Computed values

a mean-field microkinetic model on optB88-vdW//rev-vdW-DF2 (worse than guessing on published processes) run on thermal ALD of Mo on Mo(110) from MoCl4, then NH3, doses: 10 Pa for 2 s then 100 Pa for 10 s, with 5 s purges (remark: this model missed its lab check; no growth of Mo, with solid MoN favoured; that may be false, as this functional puts deposition too far uphill; not yet steady) finished: net per-cycle Mo growth at 100 °C = 0.00 atoms/nm²